Simulation summary

Crystal  Space group  Theory  Bulk modulus B_0 [GPa]
InBiSc2Te6  Pm  PET-MAD-S 1.6+D3(BJ) (machine-learned potential)  34
Hg3Mg3Se5S  #157  MACE-MPA-0 (machine-learned potential)  44
Sn6Ge8Si3C3  #6  SevenNet-0 (machine-learned potential)  58
Sc-Cd-Ag-Sn compound Sc3CdAg2Sn3  #38  SevenNet-0 (machine-learned potential)  74